compound	space group	case	functional	result
NiGeP3 (010)	Cc	10.6 Å thick layer	hybrid DFT (HSE06)	workfunction 4.63 eV
Ti2Ta (10-11)	P6/mmm	6.8 Å thick layer	hybrid DFT (HSE06)	calculated VBM–CBM gap 0.00 eV